Calculated properties

As measured, HgI2 (tetragonal, P42/nmc) has a formation enthalpy of -105.4 kJ/mol (298 K).
Q: What does r²SCAN+rVV10 give for HgI2 (I-42d, tetragonal)?
A: The formation energy is -0.33 eV/atom.

Task: estimate the r2SCAN meta-GGA result for LaRu2Al2B (P4/mmm).
Answer: formation energy -0.68 eV/atom

Q: What does r2SCAN meta-GGA give for TiTaB4 (P6/mmm)?
A: The density is 8.56 g/cm³, the energy above competing phases is 11 meV/atom, the cohesive energy is 7.16 eV/atom and the states at Fermi level is 0.22 per eV per atom.

Task: estimate the r2SCAN meta-GGA result for BaGe4 (I4/mmm, tetragonal).
Answer: formation energy -0.23 eV/atom

Q: What does r2SCAN meta-GGA give for Zr5Sb3P (P63/mcm)?
A: The volume is 21.0 Å³/atom.

Q: What does r2SCAN meta-GGA give for AcGaAlH (P3m1, trigonal)?
A: The density is 6.77 g/cm³, the energy above competing phases is -42 meV/atom and the cohesive energy is 3.71 eV/atom.

Task: estimate the r²SCAN, static, by perturbation theory result for CsSnAsF6 (R3m, rhombohedral).
Answer: powder-averaged static d 0.87 pm/V and largest static d for like polarisations 1.33 pm/V

When PbTeO3 (tetragonal) is measured, the density is 7.54 g/cm³ (calculated from X-ray cell).
Q: What does r2SCAN meta-GGA give for PbTeO3 (R3m)?
A: The density is 6.41 g/cm³ and the cohesive energy is 3.87 eV/atom.